DFT results

We ran r²SCAN+rVV10 on Rb4Pa3NpS12 (space group Im-3m) and found that its mean electron effective mass is 1.60 m_e.